We ran HSE06 on r²SCAN geometries on a Ga atom (bonded to 5 O at 1.91 to 2.14 Å) in a-InGaZnO<sub>4</sub> cooled at a rate of 3 × 10¹² K/s (no defects, quench #3) (remark: such values missed their lab check; a learned potential made the glass) and found that its quadrupole coupling C_Q of ⁷¹Ga is -20.7 MHz.

When H at an interstitial site near the interface between HfO<sub>2</sub>/SiO<sub>2</sub> and strained Si<sub>0.75</sub>Ge<sub>0.25</sub>(001) (in-plane lattice parameter of Si) (1.6 Å into the amorphous SiO2 from interface 4, the lower (001) face of Si0.75Ge0.25 against SiO2, bonded to 1 O at charge +1, bonded to 1 Si at charge -1) is calculated with HSE06 hybrid DFT (remark: one site in one model; shallow levels aren't counted; probably a metastable form), the stable charge with the Fermi level at the VBM of Si0.75Ge0.25 is 1 e and the stable charge with the Fermi level at the CBM of Si0.75Ge0.25 is -1 e.

When a recoiling O atom in SiO2 (α-quartz structure, bonded to 2 Si, 180-atom cell at 0 K, kicked along [-0.78 1 -0.22 -0.16], 89° from pointing at a bonded neighbour, on a line that passes 0.8 Å from the O atom 3.5 Å ahead, one trajectory after a recoil of 13.1 eV) is calculated with PBEsol on r²SCAN geometries (remark: not checked against measurements), the potential energy over the perfect crystal's (at the trajectory's highest frame) is 10.19 eV.

When a freestanding HfO<sub>2</sub> membrane with (100) faces and 6 cation layers, derived from the antipolar orthorhombic Pbca polymorph (Miller indices referred to a 10.0 × 5.2 × 5.0 Å cell, under +3% biaxial strain, clean surfaces) is calculated with one-shot HSE06 on r²SCAN+rVV10 orbitals and geometries (remark: not checked against measurements; it may have no barrier to the lower form; only metastable; the k-mesh can miss a band edge), the ionisation energy (mean of both faces) is 8.19 eV, the electron affinity (mean of both faces) is 2.86 eV and the theoretical band gap (counting any surface states) is 5.33 eV.

When orthorhombic TiSi [No. 62] (Ti excess of 0.2 at.%) is calculated with PBEsol + transition-state theory with r²SCAN vibrations (remark: the same calculation in r2SCAN missed its lab check on diffusion in compounds; leaves out a mechanism that could be faster; a lower path may exist), the Arrhenius activation energy at 300 °C of the net-transport (not tracer) diffusivity of Si (along a) is 2.93 eV, the log10 of the net-transport (not tracer) diffusivity of Si in cm²/s at 100 °C (along a) is -43.3, the log10 of the net-transport (not tracer) diffusivity of Si in cm²/s at 300 °C (along a) is -29.4 and the log10 of the net-transport (not tracer) diffusivity of Si in cm²/s at 400 °C (along a) is -25.6.

We ran harmonic transition-state theory on RPBE//rev-vdW-DF2 on the reaction RhH(CO)* → Rh(CO)* + H* on Rh(111) and found that its log10 of the forward rate constant in s⁻¹ (200 °C) is 13.0, its log10 of the forward rate constant in s⁻¹ (300 °C) is 13.1, its log10 of the forward rate constant in s⁻¹ (400 °C) is 13.1 and its log10 of the backward rate constant in s⁻¹ (300 °C, per site at unit coverages) is 11.1.

We ran r²SCAN+rVV10 on a shorted capacitor of tetragonal (P4mm) BaTiO3 (001) between RuO2-ended SrRuO3(001) electrodes (17 cation planes thick, ending in BaO, cubic perovskite SrRuO3 strained to fit the film, abrupt single-domain model, with Sr in place of all the outermost cations at its top interface, polarized away from the top interface, planes counted from the interface that the polarization points away from) (remark: not checked against measurements) and found that its mean cation Bader charge in cation plane 7 is 1.56 e, its mean cation Bader charge in cation plane 8 is 2.30 e, its mean cation Bader charge in cation plane 9 is 1.56 e, its mean cation Bader charge in cation plane 10 is 2.30 e, its mean cation Bader charge in cation plane 11 is 1.56 e and its mean cation Bader charge in cation plane 12 is 2.30 e.

When a surface N atom (bonded to 3 Al, and to Hf of the adsorbate; 0.2 Å above the adsorbate-free surface's top heavy atom) beside the adsorbed product of the step Hf(NMe2)4 → Hf(NMe2)3* + NMe2* on AlN(10-10) (clean surface) (adsorbed at a surface density of 1.08 × 10¹⁴ per cm²) is calculated with r²SCAN+rVV10 (remark: the product may have lower forms), the shortest bond length N-Al is 1.91 Å, the longest bond length N-Al is 1.98 Å and the bond length N-Hf (to the adsorbate) is 2.20 Å.

When Cu(P(CH3)3)(acac) adsorbed on Cu(111) (acac: acetylacetonate) is calculated with r²SCAN+rVV10//rev-vdW-DF2 (remark: the same calculation in rev-vdW-DF2 missed its lab check on binding energies), the harmonic free energy of adsorption at 10 Pa (200 °C) is -0.93 eV, the harmonic free energy of adsorption at 10 Pa (300 °C) is -0.64 eV and the harmonic free energy of adsorption at 10 Pa (400 °C) is -0.36 eV.

We ran scalar-relativistic CCSD(T) on an isolated neutral F–Sr atom pair (lowest electronic state found, head-on collision, vs. center-of-mass energy) (remark: not checked against measurements) and found that its distance of closest approach (at 1000 eV) is 0.4438 Å and its distance of closest approach (at 3000 eV) is 0.2896 Å.

We ran RPA@PBEsol//r²SCAN+rVV10 on MoOCl<sub>4</sub> on amorphous Al<sub>2</sub>O<sub>3</sub> with 7.2 OH/nm² (molecular adsorbate, areal density 0.90 nm⁻²) (remark: not checked against measurements; one small patch, and a learned potential made the glass; the surface is metastable, as it has a lower form) and found that its adsorption energy (negative if bound) is -1.32 eV.

We ran DFT (PBEsol) on Ru ad-cluster of 5 atoms on Ta(110) (not reacted with the substrate) (remark: the same calculation in r2SCAN+rVV10 missed its lab check) and found that its energy of the heaped or upright form less the flat-lying form is 2.86 eV.

When a Zn atom (bonded to 4 O; 3.97 Å from the defect) at an O vacancy (charge +2; the missing O was bonded to 4 In; nearest metals In at 2.1 Å, In at 2.3 Å, In at 2.3 Å, In at 2.6 Å and Zn at 3.0 Å) in amorphous indium zinc oxide with an atomic In:Zn ratio of 1:1 is calculated with HSE06 on r²SCAN geometries (remark: such values missed their lab check; a learned potential made the glass), the quadrupole coupling C_Q of ⁶⁷Zn is -8.1 MHz.

We ran transition-state theory on CCSD(T)//PBE0-D3(BJ) on the gas-phase reaction TiCp(NMe2)3 + HF → TiCpF(NMe2)2 + HNMe2 (remark: not checked against measurements; the reactants first form a complex; the barrier from the reactants' complex may be much higher) and found that its log10 of the rate per molecule in s⁻¹ under 100 Pa of the co-reactant (200 °C) is 4.3, its log10 of the rate per molecule in s⁻¹ under 100 Pa of the co-reactant (300 °C) is 3.8 and its log10 of the rate per molecule in s⁻¹ under 100 Pa of the co-reactant (400 °C) is 3.5.

When a free-standing (100) slab of polar orthorhombic (Pca21) Hf<sub>0.5</sub>Zr<sub>0.5</sub>O<sub>2</sub> with 6 cation layers (polarized along c, alternating planes of hafnium and zirconium, 2 oxygen per 26 Å² of each face exchanged one-to-one for NH) is calculated with r²SCAN+rVV10 (remark: not checked against measurements), the change from the bulk in the spacing between cation layers 1 and 2 (counted from the polarization's positive face) is -3.1 %, the change from the bulk in the spacing between cation layers 2 and 3 (counted from the polarization's positive face) is 0.4 %, the change from the bulk in the spacing between cation layers 3 and 4 (counted from the polarization's positive face) is 0.4 %, the change from the bulk in the spacing between cation layers 4 and 5 (counted from the polarization's positive face) is 0.3 % and the change from the bulk in the spacing between cation layers 5 and 6 (counted from the polarization's positive face) is -3.0 %.

We ran r²SCAN ΔSCF on r²SCAN+rVV10 geometries on a surface Ti atom (bonded to 8 Si, and to 2 N of the adsorbate; 1.8 Å below the adsorbate-free surface's top heavy atom) beside intact adsorbed N2 on bare C54-TiSi2(001) (coverage 0.64 per nm²) (remark: its lab check passed, but had no case like this; the thin slab distorts; the surface is metastable, as it has a lower form; a bond of the surface opens) and found that its core-level Ti 2p3/2 binding-energy shift (relative to the substrate's own line) is 0.83 eV, its initial-state part of the Ti 2p3/2 shift (relative to the substrate's own line) is 1.03 eV and its final-state (screening) part of the Ti 2p3/2 shift (relative to the substrate's own line) is -0.20 eV.

When gaseous C6H4I (SMILES Ic1[c]cccc1) is calculated with ωB97M-V//ωB97X-D3(BJ) (remark: not checked against measurements), the adiabatic ionization energy is 8.18 eV.

We ran r2SCAN meta-GGA on a C<sub>Si</sub> center in diamond cubic Si (remark: may be far off, from a poor partition) and found that its Bader charge of the C atom (defect charge 0) is -2.40 e.

When gaseous Si(nPr)(NMe2)3 is calculated with PBE0-D3(BJ), the dipole moment is 0.29 D, the HOMO energy is -5.72 eV, the theoretical HOMO-LUMO gap is 5.46 eV, the zero-point energy is 901.8 kJ/mol, the standard entropy at 298 K is 580 J/(mol K) and the harmonic wavenumber of the strongest infrared band is 1021 cm-1.

When an interstitial C atom beneath the IrSi(011) surface with Si termination (axes b < a < c, 1.3 C atoms/nm², most stable site 2.15 to 4.3 Å deep) is calculated with r²SCAN+rVV10 on rescaled rev-vdW-DF2 geometries (remark: the same calculation in rev-vdW-DF2 missed its lab check on pure metals; a whole plane shifted sideways, so it may depend on the slab's size), the absorption energy (C taken from gaseous CH4 minus 2 H2, negative if exothermic) is 3.63 eV and the energy relative to C on the surface is 0.74 eV.

We ran scalar-relativistic r²SCAN on an isolated neutral H–Al atom pair (best candidate found for the electronic ground state) and found that its highest occupied orbital energy (0.25 Å apart) is -4.61 eV, its highest occupied orbital energy (0.3 Å apart) is -4.60 eV, its highest occupied orbital energy (0.35 Å apart) is -4.56 eV, its highest occupied orbital energy (0.4 Å apart) is -4.49 eV, its highest occupied orbital energy (0.45 Å apart) is -4.38 eV and its highest occupied orbital energy (0.5 Å apart) is -4.25 eV.

When hydroxylated wurtzite ZnO(0001) (5.6 bridging OH/nm²) following adsorption of 0.9 HCl/nm² (surface unit cell of 1.08 nm²) is calculated with r²SCAN+rVV10 (remark: a rebuilt layer, which a real surface needn't reach; from a provisional projection; the polar slab has an unscreened field), the mean ICOHP of the intact back bonds to Zn before the modification (surface O bonded to 1 H of the added atoms) is -1.60 eV and the mean ICOHP of the intact back bonds to Zn after the modification (surface O bonded to 1 H of the added atoms) is -1.82 eV.

When [In(C<sub>2</sub>HO<sub>4</sub>)(H<sub>2</sub>O)<sub>6</sub>]2+ (solvent: water) (pentagonal bipyramidal, singlet, ligand bound by 1 carboxyl O, protonated at carboxyl O; ligand, in any protonation state: oxalate) is calculated with ωB97M-V/SMD//B3LYP-D4 with no outer waters, the HOMO energy is -10.763 eV, the LUMO energy (may be a diffuse state) is -0.055 eV, the continuum solvation energy is -1026.7 kJ/mol and the dipole moment (about the center of mass) is 23.82 D.

We ran r²SCAN+rVV10 on iridium cluster (n = 3) on a monolayer MoS<sub>2</sub> support (most stable isomer lying flat on the surface) and found that its shortest Ir-Ir distance within the cluster is 2.68 Å, its shortest distance to a surface S atom is 2.16 Å, its net Bader charge on the cluster is 0.26 e, its net Hirshfeld spin moment on the cluster is 0.6 μB and its adhesion energy against the free cluster frozen in this shape (positive if bound) is 5.75 eV.

We ran scalar-relativistic LDA on an isolated pair of neutral Al and Si atoms (lowest electronic state found, relative to the separate atoms) (remark: not checked against measurements) and found that its interaction energy (0.9 Å apart) is 70.41 eV, its interaction energy (1 Å apart) is 47.73 eV, its interaction energy (1.1 Å apart) is 33.19 eV, its interaction energy (1.2 Å apart) is 23.30 eV, its interaction energy (1.3 Å apart) is 16.03 eV and its interaction energy (1.4 Å apart) is 10.44 eV.

When interstitial Cu in β-Ga2O3 [C2/m] (charge +1, no free-carrier scattering, 1e20 defects/cm³, 300 K, relaxation-time approximation) is calculated with PBEsol (partly with r²SCAN force constants) + T-matrix and Boltzmann transport (remark: the same calculation in r2SCAN missed its lab check on dopants that give free carriers; the defect's scattering is probably a little low), the phonon frequency (below which 50% of the heat is carried) is 2.1 THz and the phonon mean free path (below which 50% of the heat is carried) is 71 nm.

We ran r²SCAN with semicore states on a Zn atom (bonded to 4 O at 1.92 to 2.03 Å) in amorphous indium gallium zinc oxide with an atomic ratio of In:Ga:Zn = 3:1:1 (no defects, quench #3) (remark: such values missed their lab check; a learned potential made the glass; the sign means little, as η is near 1) and found that its quadrupole coupling C_Q of ⁶⁷Zn is 11.3 MHz.

When a Si atom (in H7NSi3; bonded to 2 H and N, and to 2 W of the surface; Si-N 1.82 Å, Si-surface W 2.53 to 2.65 Å) of reacted trisilylamine (split into H8NSi3 (on W) and H (on W)) on bare W(110) (coverage 0.88 per nm²) is calculated with r²SCAN+rVV10 (remark: other products may be lower), the shortest bond length Si-H is 1.48 Å, the longest bond length Si-H is 1.71 Å and the height above the adsorbate-free surface's top heavy atom is 2.1 Å.

We ran PBEsol on r²SCAN geometries on interstitial O (1.8 Å into the monoclinic ZrO2(010) from the electrode's outer plane; nearest its centre are O at 0.0 Å, Ti at 1.8 Å and Zr at 2.0 Å) in a stack of metal-insulator-metal stack of monoclinic (010) ZrO<sub>2</sub> with (001) TiN electrodes and an additional oxygen dose of 5.5 × 10¹⁴ atoms/cm² (remark: atoms' shifts narrowly missed their lab check; one small model of the interface; includes a wider rearrangement of the stack) and found that its initial-state O 1s binding-energy shift caused by the defect (one atom 2.9 Å from the defect's centre) is -0.03 eV, its initial-state O 1s binding-energy shift caused by the defect (one atom 3.0 Å from the defect's centre) is -0.02 eV, its initial-state N 1s binding-energy shift caused by the defect (one atom 3.0 Å from the defect's centre) is -0.14 eV, its initial-state N 1s binding-energy shift caused by the defect (one atom 3.1 Å from the defect's centre) is -0.21 eV, its initial-state Ti 2p binding-energy shift caused by the defect (one atom 3.3 Å from the defect's centre, the lower in value of 2 sorts there) is -0.15 eV and its initial-state Ti 2p binding-energy shift caused by the defect (one atom 3.3 Å from the defect's centre, the higher in value of 2 sorts there) is 0.11 eV.

When the aqueous reaction Si(NH<sub>2</sub>)<sub>2</sub>(OH)-NHSiH<sub>3</sub> + HF + H<sub>3</sub>PO<sub>4</sub> (Si–N cleavage, silicon nitride cluster model) (explicit solvation by 3 extra waters, 1 molar etchant in preassociated form, associative channel) is calculated with r²SCAN-D4/SMD//B3LYP-D4 (remark: this method missed its lab check), the Gibbs energy of the product complex relative to the separated reactants (25 °C) is -132.2 kJ/mol.

We ran r²SCAN+rVV10 on antipolar Pbca-HfO<sub>2</sub> with 9.38% of the host cations replaced by beryllium and 4.69% of the oxygen sites left vacant to compensate (unstressed, disorder represented by a single Hf<sub>29</sub>Be<sub>3</sub>O<sub>61</sub> quasirandom cell) and found that its volume per cation site is 32.80 Å³.

We ran CCSD(T)//ωB97X-D3(BJ) on the gas-phase dissociative ionization e⁻ + AlH(NMe3) → Al(NMe3)⁺ + H + 2 e⁻ (remark: not checked against measurements) and found that its thermochemical threshold energy at 0 K is 7.78 eV.